## bare Si(100), with buckled dimers (p(2×2)), reaction SiMe3(NMe2) → SiMe3* + NMe2* (dissociative adsorption), 1.18 nm² cell
r2SCAN+rVV10 results
ZPE contribution to the surface reaction barrier E_a, referenced to the adsorbed reactant: -0.02 eV
ZPE(TS) − ZPE(separated reactants): -0.01 eV
zero-point correction to E_ads before reaction: 0.01 eV
ΔZPE of reaction (separated reactants → product): 0.02 eV

## the reaction Ru(PhEt)(chd)* + O* → Ru(cyclo[C(CHCH3)CHCHCHCHCH])(chd)* + OH* on Ru(0001) precovered with 5.0 O per nm², 1.59 nm² cell, PhEt: ethylbenzene, chd: 1,3-cyclohexadiene
r2SCAN+rVV10//rev-vdW-DF2 results
remark: the same calculation in rev-vdW-DF2 missed its lab check on clean surfaces' barriers; the clean surface's cell may differ in width
transition-state energy relative to that on the clean surface, both referenced to the gas phase: 0.84 eV

## clean Mo(110), reaction MoCl5 → MoCl4* + Cl* at a full inhibitor layer of 1-octanethiol (bound by OctSH → C8H17S* + ½ H2; 5.9 per nm²), less one molecule per cell,, 1.54 nm² cell
rev-vdW-DF2//r2SCAN+rVV10 results
remark: not checked against measurements; its electronic state is in doubt; the inhibitors move aside, over an unknown barrier; the reference layer relaxed to a lower form
energy of the adsorbed products relative to the separated reactants: -3.04 eV

## zinc-blende aluminium phosphide, carbon replacing phosphorus, charge -1, no free-carrier scattering, 1e20 defects/cm³
r2SCAN + T-matrix and Boltzmann transport results
remark: this method missed its lab check on dopants that give free carriers; the defect's scattering is probably a little low
LTC at 300 K with a 20 nm boundary MFP: 11.4 W/(m K)
LTC at 300 K with a 100 nm boundary MFP: 25.1 W/(m K)
LTC at 300 K with a 1000 nm boundary MFP: 48.2 W/(m K)

## bare rutile TiO2(110), reaction Ti* + ZrCl4(g) → [1 Zr in Ti's place]* + TiCl4(g) at a top Ti atom (originally bonded to 5 O), 1.15 nm² cell
RPBE//r2SCAN+rVV10 results
remark: not checked against measurements; sensitive to the slab's thickness
conversion reaction energy: 0.37 eV

## isolated neutral Na–Ir atom pair, lowest electronic state found, head-on collision, by centre-of-mass energy
scalar-relativistic Hartree-Fock results
remark: not checked against measurements
classical turning point at 300 eV: 0.758 Å
classical turning point at 1000 eV: 0.536 Å
classical turning point at 3000 eV: 0.3685 Å

## reaction Rh(Me-amd)(CO)* → Rh(CO)* + Me-amd* on Al/Rh-terminated RhAl(110), Me-amd: N,N'-dimethylacetamidinate
harmonic transition-state theory on RPBE//rev-vdW-DF2 results
log10 k_fwd (s⁻¹) at 200 °C: 11.4
log10 k_fwd (s⁻¹) at 300 °C: 11.8
log10 k_fwd (s⁻¹) at 400 °C: 12.0
log10 of the reverse rate coefficient in s⁻¹ per surface site at 300 °C, for unit coverages of the reacting species: 10.8

## wurtzite gallium(III) nitride (P6_3mc, hexagonal), germanium-vacancy pair (Ge_Ga–Vac_Ga), charge -1, spin 1/2, about Cs symmetry, nucleus: N with 3 Ga at 1.92 Å, with the most spin
r2SCAN on HSE06 geometries results
remark: in a test radical the isotropic part was over 25% off the all-electron value
¹⁴N isotropic hyperfine coupling constant: 60.3 MHz
axial part b of the ¹⁴N hyperfine interaction (A∥ = a_iso + 2b): 36.5 MHz

## 3-layer stack of GaS in AbbA CaaC AccA stacking, sites lettered from the bottom, anions in capitals
HSE06 on r2SCAN+rVV10 geometries results
remark: not checked against measurements
calculated E_g: 2.65 eV

## oxygen vacancy in amorphous gallium–zinc oxide (Ga:Zn atomic ratio 1:5), 150-atom sample no. 7
HSE06 (relaxed in HSE06) + transition-state theory with r2SCAN prefactors results
remark: a learned potential made the glass; not checked against measurements; corrected for the glass's own relaxation
log10 diffusion coefficient (cm²/s) of the defect with charge +2 at T = 100 °C: -21.2
log10 diffusion coefficient (cm²/s) of the defect with charge +2 at T = 200 °C: -17.1
log10 diffusion coefficient (cm²/s) of the defect with charge +2 at T = 300 °C: -14.4
log10 diffusion coefficient (cm²/s) of the defect with charge +2 at T = 400 °C: -12.5

## interstitial-type O defect near the boundary of non-crystalline Al2O3 on non-crystalline InGaZn4O7, 2.5 Å into the amorphous InGaZn4O7 from interface 2, bonded to 3 In at charge 0, bonded to 3 In at charge -2
TASK results
remark: one site in one model; shallow levels aren't counted; includes a wider rearrangement of the stack; the defect moves or rebonds away from this site
stable charge state at the a-InGaZn4O7 VBM: 0.00 e
stable charge q with the Fermi energy at the amorphous InGaZn4O7 conduction-band edge: -2 e

## gaseous TeBr2, name: tellurium dibromide
binary-encounter-Bethe (BEB) theory on Hartree-Fock orbitals with an ωB97M-V threshold results
remark: not checked against measurements
Maxwellian electron-impact ionization rate coefficient at T_e = 2 eV: 6.3e-16 m³/s
Maxwellian electron-impact ionization rate coefficient at T_e = 3 eV: 4.4e-15 m³/s
Maxwellian electron-impact ionization rate coefficient at T_e = 5 eV: 2.5e-14 m³/s
Maxwellian electron-impact ionization rate coefficient at T_e = 10 eV: 1.1e-13 m³/s

## N on O's site in amorphous InGaZnO4 of low density (5.53 g/cm³), at an O site originally bonded to Ga at 1.87 Å, In at 2.11 Å, In at 2.24 Å, In at 2.42 Å
HSE06 (relaxed in HSE06) results
remark: a learned potential made the glass; not checked against measurements, and a related check on crystals missed; the RPA puts such levels lower in energy; one site in one model; includes a lasting rearrangement of the glass
(1+/1-) CTL below the CBM: 0.64 eV

## In-doped layered hexagonal GaN (16.7% of cation sites, layers held flat), stress-free, one quasi-random Ga40In8N48 cell
DFT-LDA results
remark: not checked against measurements
a-axis lattice constant: 3.343 Å
lattice parameter c: 4.744 Å

## otherwise hydrogen-terminated silicon (001)-(2×1) with one germanium atom in the nearest equivalent top site not bonded to the reaction site, reaction Si2H6(g) → SiH3* + SiH3* (dissociative adsorption) at the two atoms of one dimer (bare Si and bare Si), 2.36 nm² cell
transition-state theory on rev-vdW-DF2//r2SCAN+rVV10 results
remark: r2SCAN+rVV10 missed its lab check on barriers
lg(k/s⁻¹), adsorbed state → TS, at 800 °C: 10.0
lg(k/s⁻¹), adsorbed state → TS, at 1000 °C: 10.3

## amorphous HfO2 with 6.7×10¹⁴ OH/cm², reaction Hf(MeCp)2Me2 → Hf(MeCp)2Me* + Me* (Hf(MeCp)2Me2 = dimethylbis(methylcyclopentadienyl)hafnium), 1.19 nm² cell, gas at 10 Pa
transition-state theory on ωB97M-V//r2SCAN+rVV10 results
remark: r2SCAN+rVV10 missed its lab check on sticking probabilities; a lower path may exist; crowded by its periodic images; one patch of a glass that a learned potential made; other bonds change too; the product can fall back, so it assumes a further step that takes 1 s; with estimated vibrations
lg(r_net / s⁻¹) per site, competing pathways excluded, T = 150 °C: -6.8
lg(r_net / s⁻¹) per site, competing pathways excluded, T = 250 °C: -4.3
lg(r_net / s⁻¹) per site, competing pathways excluded, T = 350 °C: -5.8
lg(r_net / s⁻¹) per site, competing pathways excluded, T = 450 °C: -7.2

## Sb adatom on free-standing monolayer 2H-MoSe2
r2SCAN+rVV10 results
remark: not checked against measurements
binding energy of the free neutral atom to the sheet (positive if bound): 0.29 eV

## Si–Ge bond oxidation in Si(GeH3)3-GeH3 (SiGe model cluster) by aqueous HO2⁻, 3 further explicit waters, etchant at 1 mol/L, multistep oxidation
ωB97M-V/C-PCM//B3LYP-D4 results
remark: this method missed its lab check; ωB97M-V's barriers for Ge and SiGe are far above those from measured etch rates
overall free-energy barrier ΔG‡ (25 °C, largest climb from the reactants or any earlier minimum): 65.3 kJ mol⁻¹
log10 k (Eyring, per bond, k in s⁻¹, 25 °C, 1 M etchant): 1.3

## gaseous ReS3, name: rhenium trisulfide
ωB97M-V//ωB97X-D3(BJ) results
remark: not checked against measurements; spin-contaminated
vertical IE: 9.40 eV

## clean Cu(111), ordered monolayer of the thiol C12H23F3S (R-SH → RS* + ½ H2, R = 12,12,12-trifluorododecyl)
rev-vdW-DF2 results
remark: this kind of calculation missed its lab check; without the metal adatoms that real thiolates bind
surface density that minimises the energy per adsorbed molecule (3.04, 3.64 and 4.55 compared): 3.04 molecules/nm²

## SiH4 on the bare (11-20) face of 4H-SiC, coverage 0.93 per nm², intact
r2SCAN+rVV10 results
remark: at best metastable, as a reacted form is lower in r2SCAN+rVV10
Bader charge on the adsorbate (net, positive for electron loss): -0.01 e
shift in the local vacuum level above the surface upon adsorption: -0.60 eV

## vacant O site near the boundary between non-crystalline Al2O3 and non-crystalline SiO2, 0.1 Å into the amorphous SiO2 from interface 2, at a site bonded to 1 Al + 1 Si
HSE results
remark: one site in one model
total spin magnetic moment (q = +2): 0.00 μB
minimum Si-Al distance across the vacancy (q = +2): 3.88 Å

## amorphous Al2O3 with 7.2 OH per nm², reaction O-H* + MoO2Cl2 → O-MoO2Cl* + HCl at a full inhibitor layer of 1-octanethiol (bound by OctSH + OH* → C8H17S* + H2O; 4.5 per nm²), 1.11 nm² cell, gas at 10 Pa
transition-state theory on HSE06-D3(BJ)//r2SCAN+rVV10 results
remark: not checked against measurements; an unconfirmed saddle; one patch of a glass that a learned potential made; the slab has a lower form; with estimated vibrations
log10 k_fwd (k_fwd in s⁻¹, adsorbed reactant) at 400 °C: 1.9

## splitting of chemisorbed AlHCl into adsorbed AlCl and a hydrogen adatom on Al-terminated Al3Ta(110)
rev-vdW-DF2 results
remark: this method puts whole depositions too far uphill
reaction energy at infinite separation of the adsorbed species: 0.63 eV